Simulation summary

crystal; symmetry; theory; result
L12 LuAl3; Pm-3m; r2SCAN meta-GGA; volume per atom 18.0 Å³/atom
Lu5Si3; P6_3/mcm; r2SCAN meta-GGA; "ε_2^inter(0.5 eV) 28; ε_2^inter(0.75 eV) 21; ε_2^inter(1 eV) 19; ε_2^inter(1.25 eV) 20; ε_2^inter(1.5 eV) 18; ε_2^inter(2 eV) 22"
Rb3Na3CaBr8; R-3m; HSE06 hybrid DFT; "calculated minimum direct band gap 5.50 eV; calculated band gap with SOC 5.32 eV; calculated smallest same-k valence-to-conduction gap with SOC 5.32 eV"
Ti3GaO; Cmcm; r2SCAN meta-GGA; "ε_2^inter(0.5 eV) 53; ε_2^inter(0.75 eV) 40; ε_2^inter(1 eV) 29; ε_2^inter(1.25 eV) 27; ε_2^inter(1.5 eV) 24; ε_2^inter(2 eV) 21"
Hf6CN; P-31c; r2SCAN meta-GGA; "Hf 5d projected DOS at the Fermi level (states/eV per Hf atom) 0.77; C 2p projected DOS at the Fermi level (states/eV per C atom) 0.20; N 2p projected DOS at the Fermi level (states/eV per N atom) 0.11"
C17H21NO; P-1; r2SCAN+rVV10; valence-band separation E_v1 − E_v2 0.02 eV
KPbMnCl6; C2/c; r2SCAN+U+rVV10; formation enthalpy -1.48 eV per atom
MnRu5; P-62m; r2SCAN meta-GGA; "plasma frequency ω_p 4.24 eV; rms electron group velocity at E_F 3.63 ×10⁵ m/s; λ × ρ_0 11.1 ×10⁻¹⁶ Ω m²; lowest Drude plasma frequency 3.52 eV; maximum plasma frequency 4.56 eV; resistivity–mean free path product along the best axis 9.80 ×10⁻¹⁶ Ω m²"
LaPdGe3; I4mm; r2SCAN meta-GGA; "reflectivity (450 nm) 58 %; reflectivity (550 nm) 57 %; reflectivity (633 nm) 61 %; reflectivity (650 nm) 61 %"
MnCu14Au; Amm2; r2SCAN meta-GGA; DOS at E_F 0.30 per eV per atom
Fe2Al; Pnma; r2SCAN meta-GGA; "average QTAIM atomic volume of Fe 14.7 Å^3; average QTAIM atomic volume of Al 7.9 Å^3"
Fr2KScBr6; Fm-3m; r2SCAN+rVV10; "K 3p electron count per atom (filled states) 6.0; centre of gravity of the occupied K 3p states with respect to the top of the valence band -11.70 eV; Sc 3d electron count per atom (filled states) 1.5; Br 4p electron count per atom (filled states) 5.6; centre of gravity of the occupied Br 4p states with respect to the top of the valence band -1.11 eV"